- Zn substituting for Ni at the Σ3 (112)[1$\bar{1}$0] symmetric tilt grain boundary in CsCl-type NiAl, 1.24 solute atoms per nm²: RPBE (remark: not checked against measurements) segregation energy relative to the equivalent site in bulk NiAl (negative if bound), most stable site -0.32 eV